Relaxed structures from a DFT study of Hf at the (11-22)[1-100] symmetric tilt grain boundary in hcp Ru

They can include metastable forms and reference structures, such as a clean host or a free molecule. Learned potentials proposed many of the starting structures, and made any amorphous part.

A periodic cell (HfRu175), relaxed in r2SCAN with the first 24 atoms held:
176
Lattice="9.3673 5.0477 0 0 10.0955 0 0 0 25.3809" pbc="T T T"
Ru 0.763 2.331 0
Ru 1.579 4.855 0
Ru 6.263 4.855 0
Ru 0.763 7.378 0
Ru 5.446 7.378 0
Ru 1.579 9.902 0
Ru 6.263 9.902 0
Ru 5.446 12.426 0
Ru 3.11 3.063 1.249
Ru 3.916 5.587 1.249
Ru 8.599 5.587 1.249
Ru 3.11 8.111 1.249
Ru 7.793 8.111 1.249
Ru 3.916 10.635 1.249
Ru 8.599 10.635 1.249
Ru 7.793 13.159 1.249
Ru 3.11 3.063 24.132
Ru 3.916 5.587 24.132
Ru 8.599 5.587 24.132
Ru 3.11 8.111 24.132
Ru 7.793 8.111 24.132
Ru 3.916 10.635 24.132
Ru 8.599 10.635 24.132
Ru 7.793 13.159 24.132
Ru 1.579 1.248 2.321
Ru 0.762 3.771 2.322
Ru 5.446 3.771 2.324
Ru 1.579 6.297 2.318
Ru 6.264 6.296 2.32
Ru 0.762 8.818 2.322
Ru 5.446 8.819 2.322
Ru 6.263 11.344 2.32
Ru 3.118 4.496 3.502
Ru 7.803 4.496 3.502
Ru 3.908 7.017 3.499
Ru 8.591 7.019 3.501
Ru 3.119 9.544 3.502
Ru 7.802 9.544 3.502
Ru 3.907 12.067 3.501
Ru 8.591 12.066 3.501
Ru 1.562 2.692 4.618
Ru 0.783 5.216 4.62
Ru 5.466 5.217 4.62
Ru 1.562 7.742 4.619
Ru 6.244 7.74 4.619
Ru 0.781 10.265 4.619
Ru 5.466 10.264 4.621
Ru 6.246 12.787 4.619
Ru 3.906 3.427 5.776
Ru 3.123 5.956 5.776
Ru 7.806 5.954 5.777
Ru 3.908 8.478 5.776
Ru 8.59 8.477 5.777
Ru 3.122 11 5.775
Ru 7.806 11.001 5.778
Ru 8.589 13.523 5.777
Ru 0.782 1.617 6.903
Ru 1.565 4.144 6.901
Ru 6.245 4.139 6.905
Ru 0.779 6.667 6.899
Ru 5.465 6.663 6.905
Ru 1.562 9.188 6.894
Ru 6.248 9.186 6.897
Ru 5.464 11.714 6.9
Ru 3.91 4.878 8.05
Ru 3.125 2.357 8.051
Ru 8.586 4.875 8.053
Ru 3.122 7.395 8.057
Ru 7.81 7.405 8.055
Ru 3.901 9.916 8.058
Ru 8.592 9.922 8.056
Ru 7.81 12.449 8.059
Ru 0.779 3.079 9.183
Ru 5.464 3.075 9.197
Ru 1.56 5.605 9.18
Ru 6.255 5.606 9.17
Ru 0.786 8.121 9.174
Ru 5.461 8.123 9.182
Ru 1.569 10.644 9.178
Ru 6.25 10.647 9.175
Ru 3.099 3.805 10.341
Ru 3.922 11.335 10.309
Ru 7.795 13.899 10.35
Ru 3.925 6.302 10.369
Ru 8.603 6.324 10.351
Ru 3.111 8.829 10.36
Ru 7.796 8.851 10.36
Ru 8.624 11.366 10.361
Ru 1.516 1.961 11.434
Ru 0.792 4.505 11.445
Ru 5.497 4.54 11.419
Ru 1.571 7.039 11.435
Ru 6.268 7.055 11.438
Ru 0.752 9.548 11.433
Ru 5.451 9.562 11.444
Ru 6.311 12.069 11.417
Hf 3.953 2.633 12.691
Ru 7.801 5.244 12.691
Ru 3.113 5.301 12.691
Ru 3.939 7.761 12.693
Ru 8.605 7.769 12.693
Ru 3.051 10.196 12.692
Ru 7.801 10.283 12.692
Ru 8.606 12.803 12.692
Ru 1.519 1.964 13.947
Ru 0.791 4.506 13.937
Ru 1.573 7.04 13.946
Ru 6.27 7.057 13.944
Ru 0.752 9.548 13.948
Ru 5.451 9.562 13.937
Ru 5.497 4.54 13.962
Ru 6.312 12.071 13.966
Ru 3.099 3.805 15.042
Ru 3.925 6.301 15.012
Ru 8.604 6.323 15.031
Ru 3.11 8.829 15.024
Ru 7.796 8.851 15.025
Ru 8.624 11.366 15.021
Ru 7.795 13.898 15.035
Ru 3.922 11.333 15.073
Ru 0.779 3.079 16.2
Ru 5.462 3.075 16.186
Ru 1.561 5.606 16.201
Ru 6.255 5.607 16.211
Ru 0.785 8.12 16.207
Ru 5.46 8.124 16.2
Ru 1.569 10.646 16.203
Ru 6.25 10.647 16.207
Ru 3.125 2.358 17.33
Ru 3.91 4.879 17.332
Ru 8.587 4.877 17.328
Ru 3.123 7.396 17.324
Ru 7.809 7.405 17.326
Ru 3.902 9.917 17.323
Ru 8.593 9.924 17.326
Ru 7.81 12.45 17.322
Ru 0.781 1.619 18.48
Ru 1.566 4.146 18.481
Ru 6.245 4.14 18.477
Ru 0.779 6.668 18.483
Ru 5.465 6.663 18.477
Ru 1.562 9.189 18.488
Ru 6.249 9.187 18.484
Ru 5.464 11.715 18.483
Ru 3.907 3.427 19.604
Ru 3.124 5.955 19.606
Ru 7.806 5.954 19.604
Ru 3.908 8.479 19.604
Ru 8.591 8.477 19.604
Ru 3.123 11 19.606
Ru 7.806 11 19.604
Ru 8.59 13.523 19.604
Ru 1.562 2.692 20.764
Ru 0.783 5.216 20.762
Ru 5.465 5.216 20.762
Ru 1.562 7.742 20.763
Ru 6.246 7.74 20.764
Ru 0.78 10.264 20.764
Ru 5.466 10.263 20.76
Ru 6.247 12.787 20.763
Ru 3.119 4.496 21.879
Ru 7.803 4.497 21.879
Ru 3.909 7.017 21.882
Ru 8.592 7.02 21.88
Ru 3.12 9.544 21.879
Ru 7.803 9.545 21.879
Ru 3.908 12.067 21.88
Ru 8.592 12.067 21.88
Ru 1.58 1.25 23.06
Ru 0.762 3.772 23.059
Ru 5.446 3.771 23.058
Ru 1.581 6.298 23.061
Ru 6.264 6.298 23.06
Ru 0.763 8.82 23.059
Ru 5.446 8.82 23.059
Ru 6.263 11.346 23.06

A periodic cell (HfRu175), relaxed in r2SCAN with the first 24 atoms held:
176
Lattice="9.3673 5.0477 0 0 10.0955 0 0 0 25.3809" pbc="T T T"
Ru 0.763 2.331 0
Ru 1.579 4.855 0
Ru 6.263 4.855 0
Ru 0.763 7.378 0
Ru 5.446 7.378 0
Ru 1.579 9.902 0
Ru 6.263 9.902 0
Ru 5.446 12.426 0
Ru 3.11 3.063 1.249
Ru 3.916 5.587 1.249
Ru 8.599 5.587 1.249
Ru 3.11 8.111 1.249
Ru 7.793 8.111 1.249
Ru 3.916 10.635 1.249
Ru 8.599 10.635 1.249
Ru 7.793 13.159 1.249
Ru 3.11 3.063 24.132
Ru 3.916 5.587 24.132
Ru 8.599 5.587 24.132
Ru 3.11 8.111 24.132
Ru 7.793 8.111 24.132
Ru 3.916 10.635 24.132
Ru 8.599 10.635 24.132
Ru 7.793 13.159 24.132
Ru 1.578 1.25 2.32
Ru 0.76 3.772 2.322
Ru 5.445 3.772 2.322
Ru 1.579 6.295 2.315
Ru 6.262 6.297 2.319
Ru 0.762 8.82 2.322
Ru 5.444 8.82 2.322
Ru 6.262 11.344 2.319
Ru 3.117 4.497 3.503
Ru 7.798 4.497 3.501
Ru 3.903 7.021 3.502
Ru 8.588 7.019 3.5
Ru 3.117 9.545 3.503
Ru 7.8 9.544 3.502
Ru 3.905 12.067 3.502
Ru 8.588 12.07 3.501
Ru 1.559 2.689 4.616
Ru 0.78 5.219 4.613
Ru 5.462 5.217 4.617
Ru 1.56 7.743 4.617
Ru 6.241 7.74 4.618
Ru 0.779 10.264 4.615
Ru 5.463 10.265 4.619
Ru 6.242 12.787 4.619
Ru 3.9 3.429 5.782
Ru 3.118 5.953 5.783
Ru 7.803 5.954 5.78
Ru 3.903 8.476 5.773
Ru 8.586 8.482 5.777
Ru 3.118 11.004 5.778
Ru 7.798 11.006 5.776
Ru 8.585 13.525 5.77
Ru 0.775 1.623 6.891
Ru 1.563 4.146 6.887
Ru 6.24 4.138 6.896
Ru 0.775 6.661 6.897
Ru 5.462 6.668 6.896
Ru 1.554 9.18 6.901
Ru 6.242 9.19 6.896
Ru 5.459 11.712 6.903
Ru 3.904 4.884 8.046
Ru 3.114 2.354 8.077
Ru 8.582 4.88 8.062
Ru 3.124 7.406 8.062
Ru 7.797 7.408 8.051
Ru 3.899 9.929 8.067
Ru 8.571 9.935 8.056
Ru 7.805 12.447 8.059
Ru 1.571 10.619 9.135
Ru 0.762 3.092 9.155
Ru 5.451 3.076 9.179
Ru 1.567 5.585 9.18
Ru 6.245 5.597 9.174
Ru 0.776 8.108 9.167
Ru 5.461 8.126 9.178
Ru 6.249 10.645 9.189
Ru 3.137 3.842 10.34
Ru 8.531 6.3 10.328
Ru 3.944 11.358 10.343
Ru 8.594 11.382 10.346
Ru 3.923 6.338 10.368
Ru 3.099 8.85 10.373
Ru 7.801 8.84 10.371
Ru 7.776 13.884 10.362
Ru 5.456 4.512 11.449
Ru 0.725 4.578 11.421
Ru 1.594 7.032 11.439
Ru 6.256 7.033 11.446
Ru 0.752 9.486 11.422
Ru 5.45 9.548 11.447
Ru 6.249 12.076 11.444
Hf 1.529 1.971 11.508
Ru 3.97 2.716 12.736
Ru 3.102 5.222 12.685
Ru 7.801 5.242 12.684
Ru 3.933 7.737 12.703
Ru 8.57 7.775 12.723
Ru 3.156 10.248 12.735
Ru 7.784 10.291 12.688
Ru 8.593 12.8 12.713
Ru 0.782 4.494 13.932
Ru 5.477 4.514 13.946
Ru 1.582 7.027 13.945
Ru 0.794 9.557 13.916
Ru 6.269 7.027 13.954
Ru 5.463 9.546 13.95
Ru 6.283 12.078 13.955
Ru 1.605 1.999 14.053
Ru 3.137 3.813 15.036
Ru 3.932 6.324 15.023
Ru 8.618 6.314 15.018
Ru 3.116 8.838 15.033
Ru 7.799 8.85 15.042
Ru 3.937 11.369 15.025
Ru 8.62 11.365 15.018
Ru 7.805 13.893 15.028
Ru 0.773 3.085 16.235
Ru 5.474 3.076 16.206
Ru 1.575 5.597 16.205
Ru 6.258 5.597 16.209
Ru 0.784 8.119 16.197
Ru 5.469 8.118 16.206
Ru 1.57 10.636 16.221
Ru 6.259 10.641 16.21
Ru 3.131 2.354 17.325
Ru 3.914 4.875 17.325
Ru 8.598 4.877 17.324
Ru 3.131 7.399 17.323
Ru 7.813 7.402 17.323
Ru 3.915 9.923 17.329
Ru 8.597 9.921 17.324
Ru 7.816 12.451 17.32
Ru 0.786 1.617 18.488
Ru 1.572 4.143 18.492
Ru 6.252 4.139 18.485
Ru 0.787 6.664 18.482
Ru 5.468 6.663 18.484
Ru 1.568 9.188 18.484
Ru 6.252 9.188 18.486
Ru 5.471 11.711 18.482
Ru 3.913 3.429 19.605
Ru 3.128 5.956 19.606
Ru 7.811 5.952 19.605
Ru 3.911 8.476 19.604
Ru 8.594 8.476 19.606
Ru 3.127 11.001 19.604
Ru 7.812 11 19.603
Ru 8.595 13.522 19.603
Ru 1.566 2.691 20.767
Ru 0.784 5.215 20.764
Ru 5.468 5.216 20.764
Ru 1.566 7.738 20.767
Ru 6.249 7.738 20.766
Ru 0.785 10.261 20.763
Ru 5.469 10.264 20.764
Ru 6.25 12.787 20.765
Ru 3.122 4.496 21.88
Ru 7.806 4.496 21.878
Ru 3.911 7.019 21.882
Ru 8.595 7.018 21.88
Ru 3.122 9.543 21.879
Ru 7.805 9.544 21.88
Ru 3.91 12.066 21.88
Ru 8.594 12.068 21.88
Ru 1.581 1.25 23.061
Ru 0.764 3.772 23.06
Ru 5.447 3.772 23.059
Ru 1.582 6.297 23.06
Ru 6.266 6.298 23.06
Ru 0.763 8.82 23.06
Ru 5.447 8.82 23.059
Ru 6.265 11.345 23.061

A periodic cell (HfRu175), relaxed in r2SCAN with the first 24 atoms held:
176
Lattice="9.3673 5.0477 0 0 10.0955 0 0 0 25.3809" pbc="T T T"
Ru 0.763 2.331 0
Ru 1.579 4.855 0
Ru 6.263 4.855 0
Ru 0.763 7.378 0
Ru 5.446 7.378 0
Ru 1.579 9.902 0
Ru 6.263 9.902 0
Ru 5.446 12.426 0
Ru 3.11 3.063 1.249
Ru 3.916 5.587 1.249
Ru 8.599 5.587 1.249
Ru 3.11 8.111 1.249
Ru 7.793 8.111 1.249
Ru 3.916 10.635 1.249
Ru 8.599 10.635 1.249
Ru 7.793 13.159 1.249
Ru 3.11 3.063 24.132
Ru 3.916 5.587 24.132
Ru 8.599 5.587 24.132
Ru 3.11 8.111 24.132
Ru 7.793 8.111 24.132
Ru 3.916 10.635 24.132
Ru 8.599 10.635 24.132
Ru 7.793 13.159 24.132
Ru 1.579 1.25 2.321
Ru 0.763 3.771 2.322
Ru 5.447 3.772 2.322
Ru 1.579 6.3 2.32
Ru 6.263 6.298 2.322
Ru 0.761 8.821 2.322
Ru 5.445 8.82 2.324
Ru 6.264 11.343 2.32
Ru 3.12 4.498 3.498
Ru 7.803 4.495 3.501
Ru 3.908 7.021 3.502
Ru 8.591 7.019 3.501
Ru 3.118 9.542 3.498
Ru 7.803 9.543 3.502
Ru 3.908 12.063 3.499
Ru 8.591 12.064 3.501
Ru 1.564 2.694 4.618
Ru 0.779 5.22 4.616
Ru 5.466 5.214 4.625
Ru 1.562 7.738 4.615
Ru 6.247 7.737 4.615
Ru 0.785 10.263 4.621
Ru 5.466 10.265 4.619
Ru 6.246 12.786 4.623
Ru 3.915 3.434 5.762
Ru 3.121 5.947 5.778
Ru 7.807 5.957 5.772
Ru 3.903 8.466 5.779
Ru 8.591 8.476 5.774
Ru 3.125 11.005 5.771
Ru 7.808 11 5.78
Ru 8.591 13.521 5.774
Ru 0.778 1.622 6.901
Ru 6.255 4.146 6.884
Ru 1.551 4.155 6.897
Ru 0.788 6.662 6.904
Ru 5.469 6.663 6.903
Ru 1.566 9.188 6.904
Ru 6.247 9.188 6.905
Ru 5.463 11.712 6.917
Ru 3.111 2.375 8.018
Ru 3.916 9.9 8.024
Ru 3.906 4.859 8.073
Ru 8.587 4.875 8.055
Ru 3.131 7.393 8.065
Ru 7.815 7.402 8.06
Ru 8.6 9.919 8.066
Ru 7.809 12.448 8.058
Ru 0.801 3.065 9.19
Ru 5.499 3.106 9.156
Ru 1.565 5.604 9.171
Ru 6.252 5.61 9.183
Ru 0.778 8.117 9.188
Ru 5.461 8.121 9.188
Ru 1.534 10.634 9.17
Ru 6.282 10.621 9.171
Ru 3.08 3.847 10.37
Ru 3.943 6.309 10.369
Ru 8.612 6.317 10.359
Ru 3.108 8.773 10.375
Ru 7.8 8.834 10.366
Hf 3.918 11.369 10.398
Ru 8.606 11.367 10.367
Ru 7.801 13.894 10.362
Ru 0.763 4.511 11.443
Ru 5.452 4.49 11.445
Ru 6.267 7.005 11.445
Ru 0.785 9.552 11.443
Ru 1.508 1.974 11.471
Ru 1.57 7.023 11.46
Ru 5.518 9.489 11.475
Ru 6.331 12.108 11.475
Ru 3.112 5.242 12.699
Ru 7.797 5.232 12.706
Ru 3.929 7.765 12.69
Ru 8.603 7.76 12.708
Ru 7.795 10.287 12.714
Ru 8.618 12.805 12.695
Ru 3.921 2.733 12.772
Ru 3.089 10.252 12.751
Ru 0.769 4.509 13.946
Ru 1.571 7.026 13.949
Ru 6.263 7.033 13.945
Ru 1.589 1.987 13.958
Ru 5.464 4.515 13.951
Ru 0.756 9.554 13.955
Ru 5.439 9.556 13.959
Ru 6.245 12.079 13.959
Ru 3.107 3.804 15.035
Ru 3.927 6.319 15.036
Ru 8.601 6.318 15.03
Ru 3.106 8.834 15.034
Ru 7.793 8.84 15.025
Ru 3.917 11.369 15.037
Ru 8.608 11.366 15.032
Ru 7.788 13.89 15.026
Ru 0.774 3.074 16.205
Ru 5.462 3.078 16.211
Ru 1.566 5.596 16.205
Ru 6.253 5.6 16.207
Ru 0.775 8.121 16.208
Ru 5.462 8.12 16.206
Ru 1.565 10.644 16.212
Ru 6.251 10.643 16.21
Ru 3.121 2.354 17.327
Ru 3.903 4.879 17.327
Ru 8.588 4.878 17.325
Ru 3.122 7.401 17.322
Ru 7.806 7.403 17.324
Ru 3.905 9.925 17.331
Ru 8.587 9.928 17.324
Ru 7.806 12.451 17.325
Ru 0.779 1.618 18.484
Ru 1.562 4.141 18.484
Ru 6.247 4.141 18.484
Ru 0.78 6.665 18.484
Ru 5.463 6.666 18.484
Ru 1.562 9.188 18.483
Ru 6.246 9.189 18.485
Ru 5.463 11.714 18.484
Ru 3.906 3.43 19.606
Ru 3.122 5.953 19.605
Ru 7.806 5.954 19.604
Ru 3.905 8.476 19.603
Ru 8.59 8.477 19.605
Ru 3.122 11.001 19.605
Ru 7.806 11.001 19.604
Ru 8.589 13.524 19.605
Ru 1.562 2.691 20.764
Ru 0.781 5.216 20.764
Ru 5.465 5.216 20.764
Ru 1.562 7.739 20.766
Ru 6.246 7.739 20.765
Ru 0.781 10.263 20.764
Ru 5.464 10.263 20.764
Ru 6.245 12.787 20.765
Ru 3.119 4.497 21.88
Ru 7.802 4.497 21.879
Ru 3.908 7.019 21.881
Ru 8.592 7.02 21.881
Ru 3.119 9.543 21.879
Ru 7.803 9.544 21.879
Ru 3.908 12.067 21.881
Ru 8.591 12.067 21.88
Ru 1.58 1.25 23.061
Ru 0.762 3.772 23.059
Ru 5.446 3.772 23.06
Ru 1.58 6.298 23.06
Ru 6.263 6.298 23.061
Ru 0.763 8.82 23.059
Ru 5.446 8.819 23.059
Ru 6.263 11.345 23.06

A periodic cell (HfRu175), relaxed in r2SCAN with the first 24 atoms held:
176
Lattice="9.3673 5.0477 0 0 10.0955 0 0 0 25.3809" pbc="T T T"
Ru 0.763 2.331 0
Ru 1.579 4.855 0
Ru 6.263 4.855 0
Ru 0.763 7.378 0
Ru 5.446 7.378 0
Ru 1.579 9.902 0
Ru 6.263 9.902 0
Ru 5.446 12.426 0
Ru 3.11 3.063 1.249
Ru 3.916 5.587 1.249
Ru 8.599 5.587 1.249
Ru 3.11 8.111 1.249
Ru 7.793 8.111 1.249
Ru 3.916 10.635 1.249
Ru 8.599 10.635 1.249
Ru 7.793 13.159 1.249
Ru 3.11 3.063 24.132
Ru 3.916 5.587 24.132
Ru 8.599 5.587 24.132
Ru 3.11 8.111 24.132
Ru 7.793 8.111 24.132
Ru 3.916 10.635 24.132
Ru 8.599 10.635 24.132
Ru 7.793 13.159 24.132
Ru 1.58 1.248 2.315
Ru 0.76 3.768 2.319
Ru 5.446 3.771 2.323
Ru 1.579 6.297 2.314
Ru 6.262 6.296 2.318
Ru 0.761 8.822 2.324
Ru 5.445 8.818 2.322
Ru 6.262 11.344 2.318
Ru 3.118 4.5 3.503
Ru 7.8 4.496 3.499
Ru 3.91 7.022 3.499
Ru 8.591 7.019 3.502
Ru 3.119 9.543 3.499
Ru 7.802 9.544 3.506
Ru 3.905 12.067 3.504
Ru 8.587 12.065 3.506
Ru 1.558 2.698 4.609
Ru 0.772 5.224 4.601
Ru 5.464 5.217 4.615
Ru 1.564 7.734 4.617
Ru 6.244 7.739 4.62
Ru 0.785 10.254 4.621
Ru 5.466 10.263 4.615
Ru 6.244 12.792 4.614
Ru 3.91 3.436 5.777
Ru 3.138 5.97 5.779
Ru 7.806 5.957 5.784
Ru 3.899 8.477 5.781
Ru 8.591 8.48 5.793
Ru 3.12 11.006 5.785
Ru 7.797 11.011 5.767
Ru 8.586 13.526 5.78
Ru 0.773 1.59 6.864
Ru 6.242 4.143 6.904
Ru 1.58 4.171 6.852
Ru 0.78 6.652 6.914
Ru 5.455 6.663 6.911
Ru 1.559 9.181 6.905
Ru 6.244 9.192 6.895
Ru 5.465 11.712 6.899
Ru 7.761 7.383 8.041
Ru 8.551 9.966 8.041
Ru 3.175 2.341 8.052
Ru 3.887 4.87 8.074
Ru 8.59 4.882 8.077
Ru 3.131 7.413 8.057
Ru 3.913 9.917 8.072
Ru 7.803 12.474 8.069
Hf 0.766 3.066 9.186
Ru 5.455 3.073 9.194
Ru 6.245 5.589 9.193
Ru 1.585 5.656 9.188
Ru 0.758 8.121 9.188
Ru 5.468 8.119 9.192
Ru 1.592 10.582 9.187
Ru 6.245 10.649 9.187
Ru 3.143 3.79 10.395
Ru 3.925 6.317 10.37
Ru 8.566 6.27 10.398
Ru 3.113 8.832 10.386
Ru 7.748 8.863 10.407
Ru 3.907 11.372 10.37
Ru 8.613 11.355 10.372
Ru 7.788 13.867 10.374
Ru 5.442 9.549 11.447
Ru 0.765 9.565 11.449
Ru 1.578 1.967 11.502
Ru 0.756 4.528 11.498
Ru 5.454 4.503 11.46
Ru 1.574 7.039 11.455
Ru 6.255 7.023 11.465
Ru 6.256 12.069 11.453
Ru 3.938 2.704 12.708
Ru 3.115 5.234 12.705
Ru 7.787 5.229 12.714
Ru 3.919 7.76 12.704
Ru 8.609 7.755 12.698
Ru 3.113 10.273 12.71
Ru 7.783 10.285 12.702
Ru 8.604 12.803 12.704
Ru 1.58 1.977 13.975
Ru 0.773 4.504 13.971
Ru 5.458 4.503 13.956
Ru 1.577 7.024 13.953
Ru 6.26 7.03 13.955
Ru 0.776 9.549 13.954
Ru 5.452 9.55 13.953
Ru 6.263 12.073 13.955
Ru 3.111 3.795 15.029
Ru 3.924 6.318 15.03
Ru 8.61 6.316 15.028
Ru 3.105 8.839 15.03
Ru 7.792 8.842 15.026
Ru 3.926 11.365 15.033
Ru 8.61 11.37 15.035
Ru 7.794 13.886 15.026
Ru 0.782 3.069 16.203
Ru 5.464 3.07 16.209
Ru 1.571 5.596 16.215
Ru 6.252 5.593 16.209
Ru 0.78 8.117 16.209
Ru 5.464 8.119 16.207
Ru 1.567 10.637 16.215
Ru 6.252 10.64 16.208
Ru 3.125 2.351 17.325
Ru 3.907 4.875 17.324
Ru 8.59 4.875 17.325
Ru 3.127 7.401 17.326
Ru 7.809 7.399 17.323
Ru 3.908 9.923 17.325
Ru 8.589 9.922 17.326
Ru 7.808 12.447 17.325
Ru 0.78 1.614 18.486
Ru 1.564 4.138 18.485
Ru 6.248 4.138 18.485
Ru 0.781 6.661 18.485
Ru 5.465 6.662 18.484
Ru 1.564 9.185 18.486
Ru 6.249 9.185 18.484
Ru 5.465 11.71 18.484
Ru 3.907 3.427 19.605
Ru 3.124 5.951 19.605
Ru 7.807 5.951 19.605
Ru 3.907 8.474 19.606
Ru 8.591 8.475 19.604
Ru 3.124 10.999 19.604
Ru 7.807 10.998 19.604
Ru 8.591 13.522 19.605
Ru 1.564 2.69 20.765
Ru 0.782 5.214 20.764
Ru 5.465 5.214 20.764
Ru 1.563 7.737 20.766
Ru 6.247 7.737 20.765
Ru 0.782 10.261 20.764
Ru 5.466 10.261 20.764
Ru 6.247 12.785 20.765
Ru 3.12 4.495 21.879
Ru 7.803 4.495 21.879
Ru 3.909 7.019 21.881
Ru 8.593 7.018 21.881
Ru 3.119 9.543 21.88
Ru 7.803 9.543 21.88
Ru 3.909 12.065 21.88
Ru 8.592 12.066 21.881
Ru 1.58 1.249 23.06
Ru 0.763 3.771 23.059
Ru 5.446 3.771 23.059
Ru 1.579 6.297 23.061
Ru 6.264 6.297 23.06
Ru 0.762 8.82 23.059
Ru 5.446 8.819 23.059
Ru 6.264 11.344 23.061

A slab (HfRu175, net moment 0.3 μB), relaxed in r2SCAN with the first 24 atoms held:
176
Lattice="9.3673 5.0477 0 0 10.0955 0 0 0 36.82" pbc="T T F"
Ru 3.11 3.058 16.586
Ru 3.917 5.582 16.586
Ru 8.601 5.582 16.586
Ru 3.11 8.106 16.586
Ru 7.793 8.106 16.586
Ru 3.917 10.629 16.586
Ru 8.601 10.63 16.586
Ru 7.793 13.153 16.586
Ru 0.765 2.327 17.836
Ru 1.579 4.851 17.836
Ru 6.262 4.851 17.836
Ru 0.765 7.375 17.836
Ru 5.448 7.375 17.836
Ru 1.579 9.899 17.836
Ru 6.262 9.899 17.836
Ru 5.448 12.423 17.836
Ru 3.112 3.066 19.086
Ru 3.915 5.59 19.086
Ru 8.599 5.59 19.086
Ru 3.112 8.114 19.086
Ru 7.795 8.114 19.086
Ru 3.915 10.637 19.086
Ru 8.599 10.637 19.086
Ru 7.795 13.161 19.086
Ru 1.539 1.993 6.498
Ru 0.804 4.513 6.497
Ru 5.488 4.513 6.497
Ru 1.539 7.041 6.498
Ru 6.223 7.041 6.498
Ru 0.804 9.56 6.497
Ru 5.488 9.56 6.497
Ru 6.223 12.088 6.498
Ru 3.141 3.807 7.473
Ru 3.887 6.331 7.471
Ru 8.57 6.331 7.471
Ru 3.141 8.855 7.473
Ru 7.825 8.855 7.473
Ru 3.887 11.379 7.472
Ru 8.57 11.379 7.472
Ru 7.825 13.902 7.473
Ru 0.763 3.06 8.645
Ru 5.447 3.061 8.645
Ru 1.58 5.585 8.644
Ru 6.264 5.585 8.644
Ru 0.763 8.108 8.645
Ru 5.447 8.108 8.645
Ru 1.58 10.633 8.644
Ru 6.264 10.633 8.644
Ru 3.132 2.359 9.763
Ru 3.895 4.882 9.761
Ru 8.579 4.882 9.761
Ru 3.132 7.406 9.763
Ru 7.815 7.406 9.763
Ru 3.895 9.93 9.761
Ru 8.579 9.93 9.761
Ru 7.815 12.454 9.763
Ru 0.779 1.607 10.931
Ru 1.565 4.131 10.931
Ru 6.248 4.131 10.931
Ru 0.779 6.655 10.931
Ru 5.463 6.655 10.931
Ru 1.565 9.179 10.931
Ru 6.249 9.178 10.931
Ru 5.463 11.703 10.931
Ru 3.905 3.428 12.053
Ru 3.122 5.951 12.052
Ru 7.805 5.951 12.052
Ru 3.905 8.475 12.053
Ru 8.589 8.475 12.053
Ru 3.122 10.999 12.052
Ru 7.805 10.999 12.052
Ru 8.589 13.523 12.053
Ru 1.561 2.684 13.21
Ru 0.783 5.208 13.21
Ru 5.466 5.208 13.21
Ru 1.561 7.732 13.21
Ru 6.245 7.731 13.21
Ru 0.783 10.256 13.21
Ru 5.466 10.256 13.21
Ru 6.245 12.779 13.21
Ru 3.119 4.49 14.332
Ru 7.803 4.49 14.332
Ru 3.91 7.013 14.333
Ru 8.593 7.013 14.333
Ru 3.119 9.537 14.332
Ru 7.803 9.537 14.332
Ru 3.91 12.06 14.333
Ru 8.593 12.06 14.333
Ru 1.58 1.245 15.513
Ru 0.765 3.768 15.511
Ru 5.448 3.768 15.511
Ru 1.58 6.293 15.513
Ru 6.263 6.293 15.513
Ru 0.764 8.815 15.511
Ru 5.448 8.816 15.511
Ru 6.263 11.34 15.513
Ru 1.58 1.254 20.161
Ru 0.762 3.776 20.162
Ru 5.446 3.776 20.165
Ru 1.581 6.302 20.162
Ru 6.265 6.302 20.161
Ru 0.763 8.824 20.165
Ru 5.446 8.825 20.163
Ru 6.264 11.35 20.162
Ru 3.121 4.498 21.344
Ru 7.805 4.498 21.343
Ru 3.909 7.02 21.34
Ru 8.591 7.021 21.341
Ru 3.122 9.546 21.345
Ru 7.803 9.545 21.344
Ru 3.908 12.069 21.342
Ru 8.592 12.067 21.342
Ru 1.563 2.694 22.46
Ru 0.784 5.217 22.462
Ru 5.466 5.217 22.463
Ru 1.563 7.742 22.461
Ru 6.244 7.742 22.462
Ru 0.781 10.266 22.462
Ru 5.466 10.266 22.464
Ru 6.248 12.788 22.461
Ru 3.906 3.424 23.622
Ru 3.122 5.951 23.615
Ru 7.804 5.951 23.617
Ru 3.908 8.481 23.62
Ru 8.593 8.474 23.617
Ru 3.12 11.004 23.618
Ru 7.806 10.998 23.617
Ru 8.59 13.521 23.618
Ru 0.787 1.633 24.758
Ru 1.563 4.157 24.756
Ru 6.24 4.151 24.759
Ru 0.782 6.68 24.751
Ru 5.465 6.672 24.761
Ru 1.561 9.204 24.75
Ru 6.245 9.201 24.751
Ru 5.466 11.727 24.75
Ru 3.127 2.349 25.901
Ru 3.909 4.873 25.883
Ru 8.59 4.866 25.883
Ru 3.121 7.39 25.891
Ru 7.808 7.396 25.884
Ru 3.905 9.912 25.892
Ru 8.591 9.914 25.885
Ru 7.803 12.435 25.89
Ru 6.252 5.624 27.038
Ru 0.793 8.133 27.041
Ru 0.785 3.091 27.058
Ru 5.463 3.085 27.07
Ru 1.554 5.615 27.06
Ru 5.472 8.135 27.056
Ru 1.556 10.667 27.058
Ru 6.234 10.659 27.052
Ru 3.118 3.783 28.186
Ru 3.917 6.289 28.173
Ru 8.6 6.32 28.164
Ru 3.107 8.823 28.153
Ru 7.789 8.842 28.17
Ru 3.926 11.343 28.175
Ru 8.624 11.353 28.171
Ru 7.798 13.898 28.166
Ru 5.495 4.558 29.305
Ru 1.53 7.081 29.324
Ru 6.22 7.084 29.348
Ru 0.775 9.583 29.325
Ru 6.271 12.093 29.314
Ru 1.486 2.006 29.354
Ru 0.821 4.545 29.354
Ru 5.479 9.593 29.374
Ru 3.117 5.283 30.344
Ru 7.825 5.252 30.319
Ru 3.897 7.762 30.311
Ru 8.558 7.782 30.322
Ru 3.084 10.23 30.337
Ru 7.843 10.297 30.332
Ru 8.568 12.828 30.329
Hf 4.005 2.635 30.567
